Compound; Case; Method; Remark; Reactant adsorption energy (negative if bound) [eV]; Reaction energy from separated reactants to separated products [eV]; ΔE_rxn (separated reactants → separated products, best site found) [eV]; Reaction energy from isolated reactants to adsorbed products (before desorption) [eV]; Desorption energy E_des of the gaseous product [eV]
a-SiO2 at a surface coverage of 4.1 OH/nm²; "reaction (O)2SiH(NMe2)* + H2O → (O)2SiH(OH)* + HNMe2 (co-reactant's ligand exchange; following O-H* + SiH(NMe2)3 → O-SiH(NMe2)2* + HNMe2 and then O-H* + O-SiH(NMe2)2* → (O)2SiH(NMe2)* + HNMe2; the grafted Si is bonded to two O of the surface), in-plane supercell area of 1.45 nm²"; rev-vdW-DF2//r²SCAN+rVV10; "not checked against measurements; one patch of a glass that a learned potential made"; -0.53; -0.29; -0.39; -1.03; 0.74